Calculated properties

[PET-OMat-S (machine-learned potential)] tetragonal RuRhNi2 (100) surface [I-4m2], t_film = 7.2 Å: E_surf = 2.5 J m⁻²
[BLYP] CaFeGe2O6 [C2/c] (remark: doubtful: it includes the strain energy of another functional's geometry): enthalpy of formation = -1.8 eV atom⁻¹
[r²SCAN+D3(BJ)] orange HgI2 [I4_1/amd], two-dimensional crystal, number of layers: 1: cleavage energy = 0.2 J m⁻²
[GGA-PBEsol] monoclinic CaYAgS3 [C2/m], Bi dopant on a S site (next to 4 Ag and 2 Y), on 1 of 18 sublattice sites: substitutional energy = 2.6 eV
[HSE] SrW2O6 [C2/m]: calculated largest gap near E_F = 2.574 eV, calculated ε(lowest unoccupied) − ε(highest occupied) = 2.574 eV
[GGA-PBEsol] monoclinic Rb2VF2Cl4 [C2/m] (remark: doubtful): harmonic average of the effective mass of holes over crystal directions = 3.844 m0
[rVV10] monoclinic SrBi2O4 [C2/m], Na dopant on a Bi site (site 2 of 2), on 1 of 8 sublattice sites (remark: doubtful): substitutional energy = 2.5 eV
[GGA-PBEsol] ScNiGa2 [Cmcm], (001) surface, 6.4 Å film: N(E) within ~0.2 eV of E_F = 0.792 states/eV per atom
[r²SCAN+SOC] rhombohedral Ir3Cu2 (10-11) surface [R-3m], t_film = 9.2 Å: work function Φ = 5.1 eV
[rev-vdW-DF2] 4Ha-TaSe2, Sn dopant on a Se site (site 1 of 4), on 1 of 32 sublattice sites (remark: doubtful: it includes the strain energy of another functional's geometry): substitutional energy = 2.2 eV
[r²SCAN] ScAlN2 [Cm]: length of lattice vector a = 13.22 angstrom, unit-cell edge length b = 3.053 angstrom, c-axis length = 6.103 angstrom
[MEAM (force field)] Ti2NiAl3 [P63/mmc], (10-10) surface, 13.2 Å film: E_surf = 1.9 J m⁻²
[EV93] orthorhombic Cr4N (010) surface [Fdd2], t_film = 4.6 Å (remark: doubtful): work function Φ = 3.2 eV
[DFT-LDA] triclinic SbAlTe3 (001) surface [P-1], t_film = 21.5 Å (remark: doubtful: the gap is so narrow that the bands may be crossed or inverted): calculated direct band gap = 0.035 eV
[GGA-PBEsol] rhombohedral PtAg2Cu4 (11-20) surface [R3m], t_film = 4.1 Å: E_surf = 1.7 J m⁻²
[r²SCAN] monoclinic PtPdSi [Pm], Ge dopant on a Si site (site 3 of 3), on 1 of 12 sublattice sites: substitutional energy = 0.8 eV
[r²SCAN] tetragonal CaMgMo2O8 [P422]: electron effective mass = 2.04 m0
[r²SCAN] FePt4Pd4 [I4/mmm], (110) surface, 11.6 Å film: net magnetization = 0.7 Bohr magnetons per atom
[GGA-PBEsol] cubic La2NiGa6 [Fm-3m]: enthalpy of formation = -0.6 eV atom⁻¹
[vdW-DF2] trigonal HfTaSe3Te [P3m1], Sb dopant on a Te site, on 1 of 4 sublattice sites (remark: doubtful: it includes the strain energy of another functional's geometry): substitutional energy = 0.7 eV
[r²SCAN] rhombohedral Sb3Te2 [R-3m]: N(E) within ~0.4 eV of E_F = 0.486 states/eV per atom
[HSE] monoclinic La4Ag2As4SO [Cm]: mean bond length at the O site for 4-fold coordination = 2.651 angstrom, mean bond length at the S site for 4-fold coordination = 2.742 angstrom
[r²SCAN] La5Ag2In [I4/mcm], neutral La interstitial, 32-atom cell (remark: doubtful: the result may have an error that comes from the set-up or the analysis): maximum host-atom displacement = 3.833 angstrom
[GGA-PBEsol] tetragonal V2Fe3Al [P4/mmm]: N(E) within ~0.2 eV of E_F = 0.837 states/eV per atom, electron spin polarization in an energy window around E_F = 51.46 %, shear modulus (VRH average) = 113.2 GPa, Hill-averaged Young's modulus = 291.6 GPa, C11 = 374.9 GPa, C12 = 162.8 GPa
[HSE] tetragonal Sr2YRh4Sb3 [P-4m2], neutral Sb vacancy (5-fold site), 30-site supercell: N(E) within ~0.4 eV of E_F = 0.467 states/eV per atom
[GGA-PBEsol] Y4Zn2SnSiN8 [Cm]: enthalpy of formation = -0.9 eV atom⁻¹
[r²SCAN] trigonal Ti6Al2N [P-3m1], Zn dopant on an Al site, on 1 of 6 sublattice sites: N(E) within ~0.4 eV of E_F = 0.917 states/eV per atom
[GGA-PBEsol] 6H-ZnS, Hg dopant on a Zn site (site 1 of 3), doped with 16.7% mercury: calculated largest gap near E_F = 0.937 eV, calculated ε(lowest unoccupied) − ε(highest occupied) = 0.937 eV; vs experiment: undoped ZnS (6H, P63mc): band gap 3.84 eV
[r²SCAN+D3(BJ)] orthorhombic PdF4 [Cmce], two-dimensional crystal, layer count 3: work function Φ = 9.6 eV
[r²SCAN] ilmenite-type ZnTiO3, Mo dopant on a Ti site, on 1 of 8 sublattice sites (remark: doubtful: the run may have ended in a false, metastable or unconverged electronic or spin state): highest spin magnetic moment among all atomic sites = 1.141 μB
[DFT-LDA] orthorhombic YSc2O4 [Cmcm], neutral O self-interstitial, 42-atom cell, chemical potentials of the pure elements (remark: doubtful: it includes the strain energy of another functional's geometry): energy of formation = -3.5 eV
[HSE] trigonal ZrNbMn4 (10-10) surface [P-3m1], t_film = 12.5 Å (remark: doubtful: it includes the strain energy of another functional's geometry): E_surf = 2.1 J m⁻²